1. Zn5Ag6 (No. 12): r²SCAN interband imaginary permittivity ε″ at 3 eV 6.9, interband imaginary permittivity ε″ at 5 eV 3.0
2. parapierrotite (TlSb5S8): r2SCAN+rVV10 avg. Bader vol. (Tl) 29.0 Å3, avg. Bader vol. (Sb) 22.6 Å3, avg. Bader vol. (S) 27.2 Å3
3. Sn2Ni3Mn3 (No. 160): r²SCAN Mn–Ni nearest-neighbor distance 2.49 Å, Ni–Sn nearest-neighbor distance 2.58 Å, smallest manganese–manganese separation d_min 2.65 Å
4. CsNaTlBr3 (P21/m): r2SCAN+rVV10 electron mass parallel to the b-axis 0.51 m_0, effective electron mass at 10° to the a* axis 1.0 m_0, m_e* (10° from [001]) 4.0 m_0
5. Pt4SrGe2 (No. 136): r²SCAN avg. Bader vol. (Sr) 16.6 Å3, avg. Bader vol. (Pt) 19.8 Å3, avg. Bader vol. (Ge) 14.2 Å3
6. La3PtGa5O14 (P321): GW (G0W0@r2SCAN) computed E_gap 4.7 eV
7. Y6Ge2SiTe3 (No. 12): r2SCAN+rVV10 principal EFG component V_zz at the Ge site 0.50 ×10²¹ V/m², Ge quadrupolar asymmetry parameter η_Q 0.46, absolute value of the nuclear quadrupole coupling constant of germanium 2.38 MHz, frequency of the uppermost Ge NQR line 0.389 MHz, principal EFG component V_zz at the Si site 0.21 ×10²¹ V/m², Si quadrupolar asymmetry parameter η_Q 0.84
8. Rh2Ni9Co (No. 123): r²SCAN magnetic moment 0.9 μB/atom
9. La5O10Se2Cl3 (No. 12): r²SCAN number of electrons in occupied 3p states per Cl atom 5.5, occupied Cl 3p band center relative to the valence band maximum -1.26 eV, number of electrons in occupied 2p states per O atom 4.7, occupied O 2p band center relative to the valence band maximum -2.05 eV
10. ZnMgLa2Se5 (No. 36): r²SCAN avg. Bader vol. (La) 21.7 Å3, avg. Bader vol. (Mg) 6.2 Å3, avg. Bader vol. (Zn) 13.6 Å3, avg. Bader vol. (Se) 31.4 Å3
11. Sc3Pd12In (P4/mmm): r²SCAN number of electrons in occupied 5p states per In atom 1.9, In 5p-band center vs. E_F (occupied states) -3.69 eV
12. BiSbO3 (No. 58): r2SCAN+rVV10 shear modulus of elasticity 16.6 GPa, Young's modulus 43.3 GPa, ν 0.30, crystallographic density D_x 7.19 g/cm³, bulk modulus under hydrostatic loading 31.2 GPa, Ranganathan–Ostoja-Starzewski anisotropy index 5.5